Simulation summary

r2SCAN+rVV10 gives the reaction O-VOCl2* + H2O + H2O → O-VOCl(OH)* + HCl + H2O (co-reactant's ligand exchange; following O-H* + VOCl3 → O-VOCl2* + HCl; the grafted V is bonded to one O of the surface) on hydroxylated α-cristobalite SiO2(101) with 4.9 single silanols per nm² (1.63 nm² supercell) a transition-state interatomic distance of the H–O bond made in the reaction of 0.97 Å, a transition-state interatomic distance of the H–Cl bond made in the reaction of 1.44 Å, a transition-state interatomic distance of the V–O bond made in the reaction of 1.77 Å, a transition-state interatomic distance of the O–H bond broken in the reaction, smaller of two values of 1.38 Å, a TS bond length of the longer of the two O–H bonds that are cleaved of 2.16 Å and a d(V–Cl) at the TS (bond cleaved) of 2.88 Å.